Calculations on Ag migration by the interstitial mechanism in HfZrO4 (Pc) (an ordered alloy, path: the lowest for long-range travel along one line, charge +2) with PBEsol (remark: a rival form or path lies close; not checked against measurements) yield a migration volume (positive if pressure raises the barrier) of 3.1 Å³.

Calculations on gaseous [Mg(NCO)2]2 with PBE0-D3(BJ) yield a shortest Mg-N distance (centre to ligand) of 1.871 Å, a longest Mg-N distance (centre to ligand) of 2.037 Å, an intrinsic atomic orbital charge on the central Mg of 1.66 e, a Bader charge on the central Mg of 1.75 e and a distance between the two central atoms of 2.952 Å.